DFT results

GGA-PBEsol gives an Ag-for-Au substitution (Ag_Au) (next to 6 Au and 4 Pt) in CaPt4Au8 [#12] (1/16 substitution) a substitution energy of 0.1 eV. HSE06 hybrid DFT predicts that a (001) film of Cr2TeO6 (around 9 angstroms thick, outermost oxygen swapped out for sulfur) has an ionization potential of 6.3 eV. SevenNet-0 (machine-learned potential) gives a neutral native Bi interstitial (Bi_i) in Cu6BiO8 [#225] (30-atom supercell, elemental reference states) a formation energy of -0.2 eV. optPBE-vdW predicts that Na4CdAs2 [#166] has a calculated widest gap near the Fermi level of 0.482 eV and a calculated gap between filled and empty levels of 0.482 eV.